DFT results

## Cu (copper) [Fm3̄m, #225], S-S pair (S on Cu's site), supercell size: 108 sites
PBEsol on rescaled r2SCAN geometries results
remark: not checked against measurements; the two sharing one site, which wasn't tried, may be lower; the interaction reaches far, so further shells and periodic images may matter; only an order of magnitude, with no vibrational entropy
log10 of the equilibrium pairing constant (the pairs' concentration over the product of the lone atoms', all per host atom, in dilute solution at 100 °C): 4.8
log10 of the equilibrium pairing constant (the pairs' concentration over the product of the lone atoms', all per host atom, in dilute solution at 400 °C): 3.0

## Ir (iridium) [Fm3̄m, #225], N-O pair (interstitial N and O off-centre on a vacant Ir site), supercell size: 108 sites
PBEsol on rescaled r2SCAN geometries results
remark: not checked against measurements; may include binding to the vacancy beside O; the interaction reaches far, so further shells and periodic images may matter; only an order of magnitude, with no vibrational entropy
log10 of the equilibrium pairing constant (the pairs' concentration over the product of the lone atoms', all per host atom, in dilute solution at 100 °C): 12.9
log10 of the equilibrium pairing constant (the pairs' concentration over the product of the lone atoms', all per host atom, in dilute solution at 400 °C): 7.1

## Al [Fm-3m], W-N pair (W on Al's site and interstitial N), 108-site supercell
r2SCAN results
remark: not checked against measurements; the interaction reaches far, so further shells and periodic images may matter; may not be converged with the k-mesh; only an order of magnitude, with no vibrational entropy
log10 of the equilibrium pairing constant (the pairs' concentration over the product of the lone atoms', all per host atom, in dilute solution at 100 °C): 2.6
log10 of the equilibrium pairing constant (the pairs' concentration over the product of the lone atoms', all per host atom, in dilute solution at 400 °C): 1.9

## CuAl₂ (copper dialuminide) [I4/mcm, #140], Ti-H pair (Ti on Al's site and interstitial H), theta phase, supercell of 96 atoms when defect-free
RPBE on rescaled r2SCAN geometries results
remark: not checked against measurements; the interaction reaches far, so further shells and periodic images may matter; only an order of magnitude, with no vibrational entropy
log10 of the equilibrium pairing constant (the pairs' concentration over the product of the lone atoms', all per host atom, in dilute solution at 100 °C): 2.8
log10 of the equilibrium pairing constant (the pairs' concentration over the product of the lone atoms', all per host atom, in dilute solution at 400 °C): 2.1

## Ru [P63/mmc], C-C pair (interstitial C), 96-site supercell
PBEsol on rescaled r2SCAN geometries results
remark: not checked against measurements; may not be converged with the cell's size; may not be converged with the k-mesh; only an order of magnitude, with no vibrational entropy
log10 of the equilibrium pairing constant (the pairs' concentration over the product of the lone atoms', all per host atom, in dilute solution at 100 °C): 0.4
log10 of the equilibrium pairing constant (the pairs' concentration over the product of the lone atoms', all per host atom, in dilute solution at 400 °C): 0.2

## Mo [Im-3m], C-C pair (interstitial C), 108-site supercell
PBEsol on rescaled r2SCAN geometries results
remark: not checked against measurements; the interaction reaches far, so further shells and periodic images may matter; only an order of magnitude, with no vibrational entropy
log10 of the equilibrium pairing constant (the pairs' concentration over the product of the lone atoms', all per host atom, in dilute solution at 100 °C): 5.2
log10 of the equilibrium pairing constant (the pairs' concentration over the product of the lone atoms', all per host atom, in dilute solution at 400 °C): 3.1